Computed values

With HSE, we obtain for the point defect V<sub>Ba</sub> in BaAg<sub>2</sub>SnSeS<sub>3</sub> (space group P1) an acceptor ionization energy (0/1-) of 0.04 eV, a (0/1-) thermodynamic transition level below the conduction band edge of 1.17 eV, a (1-/2-) thermodynamic transition level above the valence band edge of 0.17 eV and a (1-/2-) thermodynamic transition level below the conduction band edge of 1.04 eV.

With HSE, we obtain for the point defect Al<sub>Mg</sub> in La<sub>2</sub>MgNiO<sub>6</sub> (space group R-3) (remark: further charges may be stable) a (1+/0) thermodynamic transition level above the valence band edge of 1.44 eV and a donor ionization energy (1+/0) of 1.23 eV.

With r²SCAN with HSE06 band edges, we obtain for N on O's site in zircon-type YAsO4 (space group I41/amd) a (1+/0) thermodynamic transition level above the valence band edge of 1.44 eV, a donor ionization energy (1+/0) of 4.67 eV, an acceptor ionization energy (0/1-) of 2.97 eV and a (0/1-) thermodynamic transition level below the conduction band edge of 3.14 eV.

With r²SCAN with HSE06 band edges, we obtain for the point defect Nb<sub>Mo</sub> in Y<sub>6</sub>MoO<sub>12</sub> (space group R-3) an acceptor ionization energy (0/1-) of 0.91 eV and a (0/1-) thermodynamic transition level below the conduction band edge of 2.73 eV.

Calculations on the point defect Sn<sub>In</sub> in Cu<sub>2</sub>In<sub>2</sub>Te<sub>3</sub>S (space group C2) with HSE yield a (1+/0) thermodynamic transition level above the valence band edge of 0.73 eV, a donor ionization energy (1+/0) of 0.26 eV, an acceptor ionization energy (0/1-) of 0.83 eV and a (0/1-) thermodynamic transition level below the conduction band edge of 0.16 eV.

With r²SCAN with HSE06 band edges, we obtain for the point defect O<sub>i</sub> in RbTmO<sub>2</sub> (space group R-3m) (remark: 4f levels left out) a (1+/0) thermodynamic transition level above the valence band edge of 0.95 eV, a donor ionization energy (1+/0) of 4.21 eV, an acceptor ionization energy (0/1-) of 3.23 eV, a (0/1-) thermodynamic transition level below the conduction band edge of 1.92 eV, a (1-/2-) thermodynamic transition level above the valence band edge of 3.25 eV and a (1-/2-) thermodynamic transition level below the conduction band edge of 1.91 eV.

Calculations on Be vacancy in chalcopyrite BeSiN2 (space group I-42d) with r²SCAN with HSE06 band edges yield a (1-/2-) thermodynamic transition level above the valence band edge of 2.68 eV and a (1-/2-) thermodynamic transition level below the conduction band edge of 2.19 eV.

Calculations on F on O's site in CaY2ZrO6 (space group R3) (site 9b at 0.06 0.67 0.27) with r²SCAN with HSE06 band edges (remark: further charges may be stable) yield a (1+/0) thermodynamic transition level above the valence band edge of 5.22 eV and a donor ionization energy (1+/0) of 1.01 eV.

Calculations on N on Zn's site in ZnCN2 (space group I-42d) with DD-RSH-CAM yield a (3+/2+) thermodynamic transition level above the valence band edge of 0.21 eV, a (3+/2+) thermodynamic transition level below the conduction band edge of 6.09 eV, a (2+/1+) thermodynamic transition level above the valence band edge of 0.87 eV, a (2+/1+) thermodynamic transition level below the conduction band edge of 5.43 eV, a (1+/0) thermodynamic transition level above the valence band edge of 1.98 eV and a donor ionization energy (1+/0) of 4.33 eV.

With r²SCAN with HSE06 band edges, we obtain for Cl on S's site in Ca2SiS4 (space group Pnma) (site 8d at 0.17 0.54 0.27) a (1+/0) thermodynamic transition level above the valence band edge of 2.68 eV, a donor ionization energy (1+/0) of 1.57 eV, an acceptor ionization energy (0/1-) of 3.09 eV and a (0/1-) thermodynamic transition level below the conduction band edge of 1.16 eV.

Calculations on the point defect Tm<sub>Cs</sub> in CsTmZnTe<sub>3</sub> (space group Cmcm) with r²SCAN+rVV10 with HSE06 band edges (remark: further charges may be stable; 4f levels left out) yield a (2+/1+) thermodynamic transition level above the valence band edge of 1.23 eV, a (2+/1+) thermodynamic transition level below the conduction band edge of 0.85 eV, a (1+/0) thermodynamic transition level above the valence band edge of 1.59 eV and a donor ionization energy (1+/0) of 0.49 eV.

With r²SCAN+rVV10 with HSE06 band edges, we obtain for the point defect O<sub>P</sub> in Ba<sub>2</sub>GeP<sub>2</sub> (space group P2<sub>1</sub>/c) (atomic position 4e: 0.24, 0.6, 0.66) a (1+/1-) thermodynamic transition level above the valence band edge of 0.50 eV and a (1+/1-) thermodynamic transition level below the conduction band edge of 0.44 eV.

With r²SCAN with HSE06 band edges, we obtain for Cl on O's site in two-layer pseudowollastonite (CaSiO3) (space group C2/c) (site 8f at 0.23 0.4 0.39) a (1+/1-) thermodynamic transition level above the valence band edge of 4.65 eV and a (1+/1-) thermodynamic transition level below the conduction band edge of 1.89 eV.

With r²SCAN+rVV10 with HSE06 band edges, we obtain for the point defect La<sub>Ba</sub> in perovskite barium zirconium sulfide a (1+/0) thermodynamic transition level above the valence band edge of 1.81 eV and a donor ionization energy (1+/0) of 0.00 eV.

With r²SCAN with HSE06 band edges, we obtain for the point defect Mg<sub>i</sub> in BaMg(CO<sub>3</sub>)<sub>2</sub> (barium magnesium carbonate) (space group R-3c) (remark: further charges may be stable) a (2+/1+) thermodynamic transition level above the valence band edge of 3.69 eV, a (2+/1+) thermodynamic transition level below the conduction band edge of 2.59 eV, a (1+/0) thermodynamic transition level above the valence band edge of 3.94 eV and a donor ionization energy (1+/0) of 2.34 eV.

With HSE, we obtain for the point defect Mg<sub>Tb</sub> in LiTbSe<sub>2</sub> (space group R-3m) (remark: further charges may be stable; 4f levels left out) a (1+/1-) thermodynamic transition level above the valence band edge of 0.23 eV and a (1+/1-) thermodynamic transition level below the conduction band edge of 2.08 eV.

With DD-RSH-CAM, we obtain for the point defect F<sub>Se</sub> in hexagonal cadmium selenide a (1+/0) thermodynamic transition level above the valence band edge of 2.09 eV and a donor ionization energy (1+/0) of 0.02 eV.

Calculations on the point defect O<sub>i</sub> in Mg<sub>6</sub>GeO<sub>8</sub> (space group Fm-3m) with HSE yield a (2+/1+) thermodynamic transition level above the valence band edge of 0.85 eV, a (2+/1+) thermodynamic transition level below the conduction band edge of 5.33 eV, a (1+/0) thermodynamic transition level above the valence band edge of 1.37 eV, a donor ionization energy (1+/0) of 4.81 eV, an acceptor ionization energy (0/1-) of 4.60 eV and a (0/1-) thermodynamic transition level below the conduction band edge of 1.58 eV.

With HSE, we obtain for the point defect H<sub>i</sub> in defect chalcopyrite HgAl<sub>2</sub>Se<sub>4</sub> a (1+/1-) thermodynamic transition level above the valence band edge of 2.07 eV and a (1+/1-) thermodynamic transition level below the conduction band edge of 0.34 eV.

Calculations on the point defect Mg<sub>Ga</sub> in SrGa<sub>2</sub>O<sub>4</sub> (strontium gallate) (space group P2<sub>1</sub>) (Wyckoff position 2a (0.29, 0.33, 0.81)) with r²SCAN with HSE06 band edges yield an acceptor ionization energy (0/1-) of 1.39 eV and a (0/1-) thermodynamic transition level below the conduction band edge of 3.41 eV.

With r²SCAN with HSE06 band edges, we obtain for the point defect V<sub>Cu</sub> in CuGa<sub>2</sub>AsSe<sub>2</sub> (space group I-4m2) an acceptor ionization energy (0/1-) of 0.05 eV and a (0/1-) thermodynamic transition level below the conduction band edge of 0.83 eV.

With DD-RSH-CAM, we obtain for Li on Be's site in BeCN2 (space group I-4m2) (remark: further charges may be stable) an acceptor ionization energy (0/1-) of 1.17 eV and a (0/1-) thermodynamic transition level below the conduction band edge of 5.30 eV.

With HSE, we obtain for the point defect In<sub>Cd</sub> in CuCdGaS<sub>3</sub> (space group Cm) a (1+/0) thermodynamic transition level above the valence band edge of 1.39 eV and a donor ionization energy (1+/0) of 0.02 eV.

Calculations on the point defect Li<sub>Sr</sub> in Sr<sub>3</sub>AlP<sub>3</sub> (space group Cmce) (at (0, 0.17, 0.15), Wyckoff 8f) with r²SCAN+rVV10 with HSE06 band edges (remark: further charges may be stable) yield an acceptor ionization energy (0/1-) of 0.39 eV and a (0/1-) thermodynamic transition level below the conduction band edge of 1.41 eV.